Simulation summary

r2SCAN+rVV10 gives HfF4 adsorbed on 4H-SiC(0001), with one OH on each top Si atom (coverage 1.02 per nm², intact) (remark: not checked against measurements; an idealized termination) an adsorption energy (negative if bound) of -1.87 eV.
r2SCAN+rVV10 predicts that SiMe3(NMe2) adsorbed on bare θ-TaN(0001), ending in Ta (coverage 1.12 per nm², intact) (remark: this method missed its lab check; the surface is metastable, as it has a lower form; at best metastable, as a reacted form is lower in r2SCAN+rVV10) has an adsorption energy (negative if bound) of -1.26 eV.
rev-vdW-DF2 gives SiH2(NEt2)2 adsorbed on bare Mo(110) (coverage 0.65 per nm², intact) (remark: the same calculation in r2SCAN+rVV10 missed its lab check; at best metastable, as a reacted form is lower in r2SCAN+rVV10) an adsorption energy (negative if bound) of -3.34 eV.
RPBE-D3//r2SCAN+rVV10 predicts that trimethylsiloxy-functionalized α-cristobalite SiO2(101) (2.4 OSiMe3 and 2.4 OH per nm²) with adsorbed SO2 (coverage 0.61 per nm², intact) (remark: not checked against measurements; distant slab atoms move, so it may depend on the cell's size; one of several forms of this termination; at best metastable, as a reacted form is lower in r2SCAN+rVV10) has an adsorption energy (negative if bound) of -0.39 eV.
r2SCAN+rVV10 gives the HI/RuAl(110) adsorption system with a bare substrate (coverage 1.00 per nm², intact) (remark: this method missed its lab check; at best metastable, as a reacted form is lower in r2SCAN+rVV10) an adsorption energy (negative if bound) of -0.92 eV.
rev-vdW-DF2 predicts that adsorbed SiF2 on Si/Ti-terminated Ti5Si3(0001) (remark: this method missed its lab check; the program warned about an electronic state) has an adsorption energy E_ads (negative = bound) of -2.69 eV and a formation energy (gas-phase references: HF, SiH4, H2) of -3.79 eV.
RPBE-D3//r2SCAN+rVV10 gives Hf(NMe2)4 adsorbed on amorphous HfO2 with 6.7 F per nm² (coverage 0.84 per nm², intact) (remark: not checked against measurements; one small patch, and a learned potential made the glass; the surface is metastable, as it has a lower form) an adsorption energy (negative if bound) of -2.30 eV.
r2SCAN+rVV10 gives InCl3-adsorbed hydroxylated wurtzite ZnO(0001) slab with 5.6 bridging OH/nm² (coverage 0.92 per nm², intact) (remark: not checked against measurements; the slab has an unscreened polarization field; counts from the monomer, though the vapour can be largely dimers; a bond of the surface opens) an adsorption energy (negative if bound) of -3.66 eV.
r2SCAN+rVV10 predicts that the HfCl4 + bare rutile TiO2(110) system (coverage 0.87 per nm², intact) (remark: not checked against measurements; depends on the slab's thickness; at best metastable, as a reacted form is lower in r2SCAN+rVV10) has an adsorption energy (negative if bound) of -2.22 eV.
HSE06-D3//r2SCAN+rVV10 predicts that SiCl4 on the fully Ge–H terminated Ge(111) surface (coverage 0.80 per nm², intact) (remark: not checked against measurements) has an adsorption energy (negative if bound) of -0.43 eV.
r2SCAN+rVV10//rev-vdW-DF2 gives Ti(N(CH3)2)4 adsorbed on Si-terminated C54-TiSi2(111) precovered with 17.6 Ti per nm² (1.82 nm² cell) (remark: the same calculation in rev-vdW-DF2 missed its lab check on clean surfaces; the program warned about an electronic state) an adsorption energy E_ads (negative = bound) of -3.59 eV.
rev-vdW-DF2//r2SCAN+rVV10 predicts that EtNH2 adsorbed on hydroxylated monoclinic ZrO2(-111), with 4.5 bridging OH per nm² (coverage 0.75 per nm², intact) (remark: not checked against measurements) has an adsorption energy (negative if bound) of -1.22 eV.
HSE06-D3//r2SCAN+rVV10 predicts that Zr(NEtMe)4 adsorbed on bare bixbyite Y2O3(111) (coverage 0.52 per nm², intact) (remark: not checked against measurements) has an adsorption energy (negative if bound) of -3.72 eV.
RPBE-D3//r2SCAN+rVV10 gives AlMe3 adsorbed on hydroxylated bixbyite In2O3(111), with 3.4 bridging OH per nm² (coverage 0.56 per nm², intact) (remark: not checked against measurements; counts from the monomer, though the vapour can be largely dimers; at best metastable, as a reacted form is lower in r2SCAN+rVV10) an adsorption energy (negative if bound) of -1.59 eV.
rev-vdW-DF2//r2SCAN+rVV10 gives H2S on β-Si3N4(0001) (6.0 Si-H/nm², 6.0 NH/nm²) (coverage 0.67 per nm², intact) (remark: not checked against measurements) an adsorption energy (negative if bound) of -0.25 eV.
rev-vdW-DF2 gives CH3CH2OH adsorbed on Ni(111) (remark: this method missed its lab check) an adsorption energy E_ads (negative = bound) of -0.65 eV and a formation energy (gas-phase references: CH4, H2O, H2) of 1.01 eV.